Calculated properties

r²SCAN+rVV10 gives the etch step *AlBr + HBr(g) → *AlBr-Br + H (on 1 Br) (HBr splitting its H-Br bond; once the site has reacted with 1 HBr) on amorphous Al2O3 (bare surface) (site Al initially bonded to O (1.71 Å), O (1.79 Å), O (1.82 Å) and Br (2.27 Å), 1.11 nm² cell) (remark: one patch of a glass that a learned potential made) a Al-Br distance at the transition state (a bond that the reaction forms) of 2.82 Å and a scissile Br–H bond length in the transition structure of 1.53 Å.